At the DFT (PBEsol) level, triclinic AlIn$_5$PNAs$_3$Sb (P1, triclinic) shows a calculated VBM–CBM gap of 0.00 eV.

At the DFT (PBE) level, orthorhombic RbRu$_2$Ge$_2$ (010) (Fddd, orthorhombic) (10.6 Å thick layer) shows a density of states N(E) averaged over approximately E$_F$ ± 0.2 eV of 0.649 states/eV per atom.

At the DFT (PBE) level, a substitutional carbon impurity at the boron site (site 2 of 3) in hexagonal MoB$_2$ (molybdenum diboride) (P6$_3$/mmc, hexagonal) (3.12% C-doped) shows a density of states N(E) averaged over approximately E$_F$ ± 0.4 eV of 0.315 states/eV per atom.

At the DFT (PBEsol) level, hexagonal Cu$_2$GaBi (11$\bar{2}$0) (P$\bar{6}$m2, hexagonal) (8.1 Å thick layer) shows a work function Φ of 4.52 eV.